Calculated properties

Within PBEsol, Ba2Sn3 in Immm is found to have a maximum distance from Ba to its first-shell neighbors of 4.278 angstrom.

Within PBEsol, Ti3Ba4O10 in #64 (uniaxial strain ∥ [010]: -0.75%) is found to have a maximum distance from Ba to its first-shell neighbors of 2.855 angstrom and a ⟨ε_⊥⟩ of 0.145 %.

Within r2SCAN, Ti2ZrBa3O9 in #25 is found to have a maximum distance from Ba to its first-shell neighbors of 3.005 angstrom.